First-principles data

formula  symmetry  theory  remark  V_avg (RPA, vs. Li, lower cutoff 1.5 V) [V]
inverse spinel magnesium orthostannate  Imma, no. 74  the RPA on a reaction (on r2SCAN's orbitals, with some energies from r2SCAN)  from its rivals  1.92
SrBiO3  P21/c, no. 14  the RPA on a reaction (on r2SCAN's orbitals)  -  2.08